DFT results

1. pristine Ru(0001) slab, band of the antisymmetric C-H stretch of CH3 bonded to N (the 3rd highest in wavenumber of 3 such; one mode per cell) at the reacting site after the step Ta(NMe2)5 → Ta(NMe2)4* + NMe2*, cell area 1.0 nm²: rev-vdW-DF2 (remark: not checked against measurements; the product may have lower forms) per-cell infrared absorption intensity for light polarized normal to the surface 1.8 km/mol
2. 3C-SiC(001) 2×1, H-terminated except at the reacting site, band of the Si-C stretch of CH bonded to C and Si (mixed with the motion of the slab's own bonds; 2 modes per cell) at the reacting site after the step C2H2(g) → C2H2* (at the two atoms of one dimer (bare Si and bare Si)), cell area 1.5 nm²: r2SCAN+rVV10 (remark: not checked against measurements; the product may have lower forms) per-cell infrared absorption intensity for light polarized normal to the surface 10 km/mol